Calculated properties

compound; symmetry; method; hole mass (harmonic mean over directions) [m_e]
monoclinic ordered Cd₀.₂₅Zn₀.₇₅O; Cm; r2SCAN+D3(BJ); 0.475